Computed values

r2SCAN meta-GGA gives Ba3Sn13 in Amm2 a smallest tin–tin separation d_min of 3.01 Å and a shortest Ba–Sn distance of 3.63 Å.
r2SCAN meta-GGA predicts that CoPtSi4 in P4/mmm has a 3d-projected local density of states at the Fermi level per eV per cobalt atom of 0.25, a 5d-projected local density of states at the Fermi level per eV per platinum atom of 0.087 and a 3p-projected local density of states at the Fermi level per eV per silicon atom of 0.15.
r2SCAN+rVV10 predicts that C24H26Cl14N4Si in C2/m has an energy above hull (E_hull) of 312 meV per atom, a cohesive energy Ec of 4.35 eV atom⁻¹ and a ρ of 1.62 g cm⁻³.
r2SCAN meta-GGA predicts that HfZr5Ga3 in P6_3/mcm has a 4p orbital population per Ga atom (occupied states) of 2.4 and an occupied Ga 4p band center relative to the Fermi level of -2.16 eV.
r2SCAN meta-GGA gives RbBa(CO3)F in P-6m2 a hole effective mass in the ab plane of 4.0 m_e.
HSE06 hybrid DFT gives Pt2SbSe3 in P-3m1 a calculated VBM–CBM gap of 0.00 eV.
r2SCAN meta-GGA predicts that Mg7Ga in I4/mmm has an elastic modulus c11 of 64.3 GPa, an elastic modulus c12 of 35.3 GPa, an elastic modulus c13 of 28.7 GPa, an elastic modulus c33 of 68.4 GPa, an elastic modulus c44 of 28.5 GPa and an elastic modulus c66 of 30.5 GPa.
r2SCAN meta-GGA predicts that Pd4Au3Bi in I4/mmm has a Bader partial charge averaged over Pd sites of -0.04 e, a Bader partial charge averaged over Au sites of -0.18 e and a Bader partial charge averaged over Bi sites of 0.72 e.
r2SCAN+U gives PbMoF5 in C2/c a formation energy of -2.67 eV atom⁻¹.
r2SCAN meta-GGA predicts that ScTiCo2Sb2 in Pmn2_1 has a 5s orbital population per Sb atom (occupied states) of 1.5, an occupied Sb 5s band center relative to the Fermi level of -9.81 eV, a 5p orbital population per Sb atom (occupied states) of 3.8 and an occupied Sb 5p band center relative to the Fermi level of -3.28 eV.
r2SCAN meta-GGA gives Sr2LaY in P4mm a plasma energy ħω_p of 1.60 eV, an RMS Fermi velocity of 2.48 ×10⁵ m/s, a ρλ of 51.2 ×10⁻¹⁶ Ω m², a minimum plasma energy ħω_p of 0.70 eV, a highest plasma frequency ωp in any direction of 1.89 eV and a resistivity × MFP along the best axis of 37.1 ×10⁻¹⁶ Ω m².
r2SCAN+rVV10 predicts that Rb2MnZr3S8 in R3m has a shortest Mn–S distance of 2.56 Å, a shortest Zr–S distance of 2.56 Å and a shortest Rb–S distance of 3.05 Å.
r2SCAN meta-GGA gives Pt2NiIn in P4/mmm a Bader partial charge averaged over Pt sites of -0.63 e, a Bader partial charge averaged over Ni sites of 0.26 e and a Bader partial charge averaged over In sites of 1.01 e.
r2SCAN meta-GGA gives K2PdC2 in P-3m1 a Vzz(K) of 2.79 ×10²¹ V/m², an EFG asymmetry parameter η at the K site of 0.00, a K NQCC (absolute value) of 4.06 MHz, a highest-frequency K NQR line of 2.03 MHz, a Vzz(C) of -5.09 ×10²¹ V/m² and an EFG asymmetry parameter η at the C site of 0.00.
r2SCAN meta-GGA predicts that WRhIr2 in Ama2 has a volume-normalized absorption cross section of a small nanosphere in water (400–700 nm) of 5.9 μm²/μm³ and a volume-normalized absorption cross section of a small nanosphere in water (700–1350 nm) of 3.3 μm²/μm³.
r2SCAN+rVV10 predicts that K2SrCdBiSb in Pmc2_1 has a Vzz(Bi) of -45.0 ×10²¹ V/m², an EFG asymmetry parameter η at the Bi site of 0.64, a Bi NQCC (absolute value) of 460 MHz, a highest-frequency Bi NQR line of 74.0 MHz, a Vzz(Sb) of 20.1 ×10²¹ V/m² and an EFG asymmetry parameter η at the Sb site of 0.90.